First-principles data

the gas-phase dissociation VO(OMe) → VO + OCH3; CCSD(T)//ωB97X-D3(BJ) (remark: not checked against measurements; some of this molecule's thresholds have a large triples correction); BDE at 0 K 4.10 eV
splitting of a free InClI molecule into neutral InI and Cl fragments; CCSD(T)//ωB97X-D3(BJ) (remark: not checked against measurements); BDE at 0 K 1.95 eV
splitting of a free PH(OH) molecule into neutral P(OH) and H fragments; r2SCAN-D4//ωB97X-D3(BJ) (remark: not checked against measurements); BDE at 0 K 3.06 eV
the gas-phase dissociation InMe2(NCO) → InMe(NCO) + CH3; B2GP-PLYP-D3(BJ)//ωB97X-D3(BJ) (remark: not checked against measurements); BDE at 0 K 2.61 eV
splitting of a free TiOI molecule into neutral TiO and I fragments; B2GP-PLYP-D3(BJ)//ωB97X-D3(BJ) (remark: not checked against measurements); BDE at 0 K 3.33 eV
reaction Ga(O2CH)3(g) → Ga(O2CH)2(g) + O2CH(g); r2SCAN-D4//ωB97X-D3(BJ) (remark: not checked against measurements); BDE at 0 K 4.28 eV
the gas-phase dissociation W(OH) → W + OH; B2GP-PLYP-D3(BJ)//ωB97X-D3(BJ) (remark: not checked against measurements; includes a large, rough spin-orbit shift; a ground state's spin is unsure); BDE at 0 K 4.64 eV
reaction AlH3(AsH3)(g) → AlH3(g) + AsH3(g); B2GP-PLYP-D3(BJ)//ωB97X-D3(BJ) (remark: not checked against measurements); BDE at 0 K 0.47 eV
reaction Co(CO)2(NO)(g) → Co(CO)2(g) + NO(g); PBE0-D3(BJ)//ωB97X-D3(BJ) (remark: not checked against measurements; the double hybrid and the other functionals disagree); BDE at 0 K 1.80 eV
splitting of a free RuO2 molecule into neutral RuO and O fragments; PBE0-D3(BJ)//ωB97X-D3(BJ) (remark: not checked against measurements); BDE at 0 K 4.96 eV
the gas-phase dissociation ZrCl(OH)3 → ZrCl(OH)2 + OH; ωB97M-V//ωB97X-D3(BJ) (remark: not checked against measurements); BDE at 0 K 5.38 eV
gas-phase dissociation SnMe(OH)3 → SnMe(OH)2 + OH; CCSD(T)//ωB97X-D3(BJ) (remark: not checked against measurements); BDE at 0 K 4.03 eV